Simulation summary

Within DFT-r2SCAN, BaSn3O4 in P-62c is found to have a strongest IR peak position of 447 cm-1, an absolute infrared intensity of the most intense band of 2553 km/mol, an infrared intensity sum of 6546 km/mol and an ωLO,max of 633 cm-1.
Within r2SCAN+rVV10 and r2SCAN, RbYbI3 in Pnma is found to have a strongest IR peak position of 97 cm-1, an absolute infrared intensity of the most intense band of 67.3 km/mol, an infrared intensity sum of 233 km/mol and an ωLO,max of 131 cm-1.
Within r2SCAN+U and HSE06, MnInGaO4 in Imma is found to have a strongest IR peak position of 376 cm-1, an absolute infrared intensity of the most intense band of 754 km/mol, an infrared intensity sum of 4586 km/mol and an ωLO,max of 667 cm-1.
Gd2S3-type Sc2O3 in Pnma was studied in DFT-r2SCAN, where its strongest IR peak position equals 347 cm-1, its absolute infrared intensity of the most intense band equals 1844 km/mol, its infrared intensity sum equals 5589 km/mol and its ωLO,max equals 716 cm-1.
Ba3SrY2Sb2O12 in R3 was studied in DFT-r2SCAN, where its strongest IR peak position equals 614 cm-1, its absolute infrared intensity of the most intense band equals 3544 km/mol, its infrared intensity sum equals 16505 km/mol and its ωLO,max equals 756 cm-1.
CaNb4O11 in P6_322 was studied in DFT-r2SCAN, where its strongest IR peak position equals 68 cm-1, its absolute infrared intensity of the most intense band equals 5909 km/mol, its infrared intensity sum equals 35429 km/mol and its ωLO,max equals 883 cm-1.
Within DFT-r2SCAN, chalcopyrite ZnGeN2 is found to have a strongest IR peak position of 584 cm-1, an absolute infrared intensity of the most intense band of 1309 km/mol, an infrared intensity sum of 3477 km/mol and an ωLO,max of 819 cm-1.
Within DFT-r2SCAN, Tm3Au3Sb4 in I-43d is found to have a strongest IR peak position of 104 cm-1, an absolute infrared intensity of the most intense band of 382 km/mol, an infrared intensity sum of 1025 km/mol and an ωLO,max of 171 cm-1.
Within DFT-r2SCAN, Cu2GeO3 in Cc is found to have a strongest IR peak position of 697 cm-1, an absolute infrared intensity of the most intense band of 385 km/mol, an infrared intensity sum of 2516 km/mol and an ωLO,max of 789 cm-1.
GeNb2O6 in R3 was studied in DFT-r2SCAN, where its strongest IR peak position equals 645 cm-1, its absolute infrared intensity of the most intense band equals 3459 km/mol, its infrared intensity sum equals 17140 km/mol and its ωLO,max equals 959 cm-1.
RbAlF4 in P4/mmm was studied in DFT-r2SCAN, where its strongest IR peak position equals 329 cm-1, its absolute infrared intensity of the most intense band equals 617 km/mol, its infrared intensity sum equals 1707 km/mol and its ωLO,max equals 773 cm-1.
Ag3Hf2F14 in P-1 was studied in r2SCAN and HSE06, where its strongest IR peak position equals 446 cm-1, its absolute infrared intensity of the most intense band equals 1187 km/mol, its infrared intensity sum equals 6859 km/mol and its ωLO,max equals 639 cm-1.
ZnN2H4Te in P2_1 was studied in r2SCAN+rVV10 and r2SCAN, where its strongest IR peak position equals 3386 cm-1, its absolute infrared intensity of the most intense band equals 395 km/mol, its infrared intensity sum equals 2654 km/mol and its ωLO,max equals 3435 cm-1.
Within DFT-r2SCAN, MgB2C2 in Cmce is found to have a strongest IR peak position of 1186 cm-1, an absolute infrared intensity of the most intense band of 2193 km/mol, an infrared intensity sum of 5769 km/mol and an ωLO,max of 1302 cm-1.
Sr3Gd4O9 in R3 was studied in r2SCAN and HSE06, where its strongest IR peak position equals 309 cm-1, its absolute infrared intensity of the most intense band equals 3421 km/mol, its infrared intensity sum equals 12723 km/mol and its ωLO,max equals 640 cm-1.
Within r2SCAN+U and HSE06, Ca2NbWO6 in P21/c is found to have a strongest IR peak position of 543 cm-1, an absolute infrared intensity of the most intense band of 2020 km/mol, an infrared intensity sum of 13078 km/mol and an ωLO,max of 687 cm-1.
Within r2SCAN+rVV10 and r2SCAN, Ga2S3 in Cm is found to have a strongest IR peak position of 293 cm-1, an absolute infrared intensity of the most intense band of 286 km/mol, an infrared intensity sum of 1457 km/mol and an ωLO,max of 438 cm-1. Experimentally, Ga2S3 (γ, F-43m) has a zone-centre LO phonon of 360 cm⁻¹ (298 K, infrared reflectivity).
RbGeBr3 in Pna2_1 was studied in r2SCAN+rVV10 and r2SCAN, where its strongest IR peak position equals 160 cm-1, its absolute infrared intensity of the most intense band equals 226 km/mol, its infrared intensity sum equals 794 km/mol and its ωLO,max equals 217 cm-1.
Within DFT-r2SCAN, SrSi2O5 in Cmce is found to have a strongest IR peak position of 633 cm-1, an absolute infrared intensity of the most intense band of 902 km/mol, an infrared intensity sum of 6440 km/mol and an ωLO,max of 1123 cm-1.
Within r2SCAN+rVV10 and r2SCAN, C6H6CuN5 in Pmmn is found to have a strongest IR peak position of 2254 cm-1, an absolute infrared intensity of the most intense band of 2225 km/mol, an infrared intensity sum of 3576 km/mol and an ωLO,max of 3107 cm-1.
Within r2SCAN+rVV10 and r2SCAN, Mg2TeSe in I-42d is found to have a strongest IR peak position of 269 cm-1, an absolute infrared intensity of the most intense band of 359 km/mol, an infrared intensity sum of 1106 km/mol and an ωLO,max of 320 cm-1.
Within r2SCAN+rVV10 and r2SCAN, Ga4SbAs3 in P-43m is found to have a strongest IR peak position of 256 cm-1, an absolute infrared intensity of the most intense band of 1314 km/mol, an infrared intensity sum of 1338 km/mol and an ωLO,max of 273 cm-1.
Within DFT-r2SCAN, RbHoO2 in R-3m is found to have a strongest IR peak position of 237 cm-1, an absolute infrared intensity of the most intense band of 1891 km/mol, an infrared intensity sum of 2502 km/mol and an ωLO,max of 504 cm-1.
KLi2As in Pmmn was studied in DFT-r2SCAN, where its strongest IR peak position equals 315 cm-1, its absolute infrared intensity of the most intense band equals 336 km/mol, its infrared intensity sum equals 858 km/mol and its ωLO,max equals 455 cm-1.
YVO4 in I4_1/amd was studied in DFT-r2SCAN, where its strongest IR peak position equals 793 cm-1, its absolute infrared intensity of the most intense band equals 2795 km/mol, its infrared intensity sum equals 5826 km/mol and its ωLO,max equals 968 cm-1.
Within r2SCAN+rVV10 and r2SCAN, As2TeSe2 in C2/m is found to have a strongest IR peak position of 52 cm-1, an absolute infrared intensity of the most intense band of 641 km/mol, an infrared intensity sum of 2436 km/mol and an ωLO,max of 246 cm-1.
Within r2SCAN and HSE06, MnCr2Se2S2 in F-43m is found to have a strongest IR peak position of 293 cm-1, an absolute infrared intensity of the most intense band of 1113 km/mol, an infrared intensity sum of 1724 km/mol and an ωLO,max of 348 cm-1.
Within r2SCAN+rVV10 and r2SCAN, SrCaMgSbAs in Cmc21 is found to have a strongest IR peak position of 173 cm-1, an absolute infrared intensity of the most intense band of 403 km/mol, an infrared intensity sum of 1451 km/mol and an ωLO,max of 305 cm-1.
Ca2(C2O4)Cl2·2H2O in C2/m was studied in DFT-r2SCAN, where its strongest IR peak position equals 3480 cm-1, its absolute infrared intensity of the most intense band equals 2762 km/mol, its infrared intensity sum equals 10900 km/mol and its ωLO,max equals 3517 cm-1.
B2SeS2 in I4_1md was studied in DFT-r2SCAN, where its strongest IR peak position equals 574 cm-1, its absolute infrared intensity of the most intense band equals 1016 km/mol, its infrared intensity sum equals 1556 km/mol and its ωLO,max equals 828 cm-1.
NiCr2GeO6 in R3 was studied in r2SCAN+U and HSE06, where its strongest IR peak position equals 519 cm-1, its absolute infrared intensity of the most intense band equals 3585 km/mol, its infrared intensity sum equals 7390 km/mol and its ωLO,max equals 733 cm-1.
CaSnSiO5 in C2/c was studied in DFT-r2SCAN, where its strongest IR peak position equals 866 cm-1, its absolute infrared intensity of the most intense band equals 846 km/mol, its infrared intensity sum equals 5783 km/mol and its ωLO,max equals 1005 cm-1.